DFT-r2SCAN gives CsBa3(N3)Te3 (P2/m, monoclinic) a net magnetization of 0.00 μ_B/atom.

r²SCAN+rVV10 predicts that defect chalcopyrite cadmium aluminum selenide has a net magnetization of 0.00 μ_B/atom.